We ran revTPSS on trigonal GePbC2 [No. 156] and found that its density of states within about 0.4 eV of the Fermi level is 0.122 states/eV per atom.
When γ-In4Au9 (+1.5% (001) biaxial strain) is calculated with WC, the density of states within about 0.4 eV of the Fermi level is 0.239 states/eV per atom.
We ran r2SCAN on tetragonal GaCo2Hf [No. 131] and found that its density of states within about 0.4 eV of the Fermi level is 0.376 states/eV per atom, its spin polarisation near the Fermi level is 40.52 % and its largest spin moment on one atom is 0.848 μB.
When Co4SiGe [Pmc21] (on the lattice of Ru4SiGe) is calculated with PBEsol, the density of states within about 0.4 eV of the Fermi level is 1.247 states/eV per atom, the spin polarisation near the Fermi level is -49.60 %, the shear modulus (Hill average) is 37.37 GPa, the Young's modulus (Hill average) is 93.23 GPa, the largest spin moment on one atom is 1.099 μB and the Poisson's ratio (Hill average) is 0.247.
When Zr4NiPd3Sn4 [Fmm2] is calculated with SOGGA11, the density of states within about 0.4 eV of the Fermi level is 0.833 states/eV per atom.
We ran HSE06 on trigonal Cu5Pt4Co3 [No. 156] (+1.5% uniaxial strain parallel to [11-20]) and found that its density of states within about 0.4 eV of the Fermi level is 0.339 states/eV per atom, its spin polarisation near the Fermi level is -6.73 % and its largest spin moment on one atom is 2.348 μB.
We ran WC on orthorhombic Fe6MoTi5 [No. 71] and found that its density of states within about 0.4 eV of the Fermi level is 0.790 states/eV per atom, its spin polarisation near the Fermi level is 39.57 % and its largest spin moment on one atom is 0.618 μB.
We ran LDA on orthorhombic Ni7PdPtMn3 [No. 47] (P = 3 GPa) and found that its density of states within about 0.4 eV of the Fermi level is 1.209 states/eV per atom, its spin polarisation near the Fermi level is 23.61 % and its largest spin moment on one atom is 3.046 μB.
We ran optB86b-vdW on hexagonal CrTiWC3 [No. 187] (P-6m2 atomic arrangement with 14% mixed pairs) and found that its density of states within about 0.4 eV of the Fermi level is 0.534 states/eV per atom, its spin polarisation near the Fermi level is 10.72 % and its largest spin moment on one atom is 0.311 μB.
When triclinic SnCu2SiBr12 [No. 2] is calculated with r2SCAN, the density of states within about 0.4 eV of the Fermi level is 0.352 states/eV per atom.
We ran r2SCAN on orthorhombic Ti2Zr3Si3 [No. 63] (+1% (100) biaxial strain) and found that its density of states within about 0.4 eV of the Fermi level is 0.824 states/eV per atom.
When trigonal Zn2Ag2Sr3P4 [No. 164] (+1.2% (10-10) biaxial strain) is calculated with r2SCAN, the density of states within about 0.4 eV of the Fermi level is 0.063 states/eV per atom, the energy relative to the unstrained cell is 2.296 meV/atom and the mean in-plane stress, positive in tension is 1.469 GPa.
We ran TASK on monoclinic PbSn3Li2Te6 [No. 12] (at the lattice parameters of Li2Sn3GeTe6) and found that its density of states within about 0.4 eV of the Fermi level is 0.310 states/eV per atom.
We ran r2SCAN on tetragonal Ni3VSe4 [No. 111] and found that its density of states within about 0.4 eV of the Fermi level is 0.864 states/eV per atom and its energy relative to the P-43m order is 99.42 meV/atom.
When trigonal BGa2Sb3As6 [No. 156] is calculated with r²SCAN-L, the density of states within about 0.4 eV of the Fermi level is 0.294 states/eV per atom.
When rhombohedral Te3As4 [No. 166] is calculated with LDA (remark: doubtful), the density of states within about 0.4 eV of the Fermi level is 0.195 states/eV per atom.
We ran BEEF-vdW on Ti6Co5Cu [Immm] and found that its density of states within about 0.4 eV of the Fermi level is 1.072 states/eV per atom, its spin polarisation near the Fermi level is 20.47 % and its largest spin moment on one atom is 0.866 μB.
When monoclinic Ti6SiGe5 [No. 5] is calculated with GAM, the density of states within about 0.4 eV of the Fermi level is 0.453 states/eV per atom.
We ran PBEsol on orthorhombic Zr4Ba4O11 [No. 38] and found that its density of states within about 0.4 eV of the Fermi level is 0.155 states/eV per atom.
When monoclinic Co4Nb3TaP4 [No. 6] (P = 3 GPa) is calculated with PBEsol, the density of states within about 0.4 eV of the Fermi level is 0.692 states/eV per atom.
When monoclinic Cu5Fe3 [No. 10] (P = 16 GPa) is calculated with HSE06 (remark: doubtful: the run may have ended in a false, metastable or unconverged electronic or spin state), the density of states within about 0.4 eV of the Fermi level is 0.314 states/eV per atom and the largest spin moment on one atom is 3.242 μB.
We ran LDA on monoclinic MoNbAs4 [No. 10] (shear strain of +2.25% between the [010] and [001] directions) and found that its density of states within about 0.4 eV of the Fermi level is 0.374 states/eV per atom.
We ran OFR2 on monoclinic Zn3Mg3Ni4Sr2 [No. 10] and found that its density of states within about 0.4 eV of the Fermi level is 0.523 states/eV per atom and its energy relative to the Cmmm order is -19.70 meV/atom.
When Ca3Fe2O5I2 [I4/mmm] is calculated with WC, the density of states within about 0.4 eV of the Fermi level is 0.323 states/eV per atom, the spin polarisation near the Fermi level is -23.37 % and the largest spin moment on one atom is 3.428 μB.
We ran r2SCAN on monoclinic AgLa4Se7 [No. 12] and found that its density of states within about 0.4 eV of the Fermi level is 0.069 states/eV per atom.
When orthorhombic V4O9 [No. 62] (under uniaxial strain of +1.5% in the [010] direction, other dimensions fixed) is calculated with LDA, the density of states within about 0.4 eV of the Fermi level is 0.304 states/eV per atom, the spin polarisation near the Fermi level is 37.60 % and the largest spin moment on one atom is 0.962 μB.
We ran GAM on CuAgGe4N6 [Amm2] and found that its density of states within about 0.4 eV of the Fermi level is 0.413 states/eV per atom.
We ran PBEsol on Fe3B [I-42m] (-3.6% biaxial strain in the (100) plane, other dimensions held) and found that its density of states within about 0.4 eV of the Fermi level is 1.017 states/eV per atom, its spin polarisation near the Fermi level is 6.24 %, its largest spin moment on one atom is 1.592 μB, its energy relative to the unstrained cell is 44.25 meV/atom and its mean in-plane stress, positive in tension is -23.72 GPa.
We ran r2SCAN on monoclinic Sn4Ge7C5 [No. 6] and found that its density of states within about 0.4 eV of the Fermi level is 0.256 states/eV per atom.
When SrCaPt6Ga4 [P6/mmm] is calculated with PBEsol+SOC (remark: doubtful), the density of states within about 0.4 eV of the Fermi level is 0.269 states/eV per atom.
We ran WC on Ni8PdAuSn2 [P-1] and found that its density of states within about 0.4 eV of the Fermi level is 1.349 states/eV per atom.
When Ti3Ru4Ni2Al3 [P-3m1] is calculated with PBEsol (remark: doubtful: the average over energy may be far from the value at the Fermi level itself, and can even change the other way), the density of states within about 0.4 eV of the Fermi level is 0.445 states/eV per atom.